{"formula": "HfTi3C2As2", "sg": "P3m1", "xc": "DFT (PBEsol)", "bulk modulus B [GPa]": 179}
{"formula": "MgSc2In", "sg": "No. 47", "xc": "PET-OMat-S (machine-learned potential)", "bulk modulus B [GPa]": 57}
{"formula": "Ca3HfZr2N6", "sg": "No. 12", "xc": "PET-OMat-S (machine-learned potential)", "bulk modulus B [GPa]": 159}
{"formula": "FeCo4Ni4", "sg": "No. 139", "xc": "EAM (force field)", "bulk modulus B [GPa]": 172}